## rhombohedral BiCsF$_4$ (R$\bar{3}$m)
DFT-PBEsol results
calculated band-gap energy: 4.6 eV

## tetragonal PbZrBa$_2$O$_6$ (I4/m)
HSE06@PBE results
calculated band-gap energy: 3.8 eV

## γ'-molybdenum monocarbide
DFT-PBEsol results
volume per atom: 10 Å^3/atom

## monoclinic Zn$_3$Be$_3$S$_4$Se$_2$ (Cm)
GLLB-SC results
harmonic mean of the directional hole effective masses: 0.465 m_e